Within r²SCAN on HSE06 geometries, a defect pair of a lanthanum dopant on an aluminum site and an oxygen interstitial in alpha-alumina (R-3c) (spin-1/2 center with charge +1 and roughly C1 symmetry) is found to have an integrated spin density summed over all Al sites of 0.00 electrons, an integrated spin density summed over all La sites of 0.00 electrons and an integrated spin density summed over all O sites of 1.00 electrons.

A defect pair of a germanium dopant on an aluminum site and a sulfur dopant on a nitrogen site in AlN (aluminum nitride) (charge state -1, total spin 1/2, point group approx. Cs) was studied in r²SCAN on HSE06 geometries, where its integrated spin density summed over all Al sites equals 0.23 electrons, its integrated spin density summed over all Ge sites equals 0.40 electrons, its integrated spin density summed over all N sites equals 0.23 electrons and its integrated spin density summed over all S sites equals 0.13 electrons.